Computed values

DFT-r2SCAN predicts that RbO (space group #194) has a total energy with respect to the P-62m structure of 33.90 meV per atom.
DFT-r2SCAN predicts that beta-NaS (remark: doubtful: it includes the strain energy of another functional's geometry) has a total energy with respect to the P-62m structure of -2.82 meV per atom.
DFT (LDA) gives fluorite-type BaCl2 (remark: doubtful: it includes the strain energy of another functional's geometry) a total energy with respect to the P-62m structure of 3.50 meV per atom.
MACE-MPA-0 (machine-learned potential) gives zinc-blende TaN a total energy with respect to the P-62m structure of 177.4 meV per atom.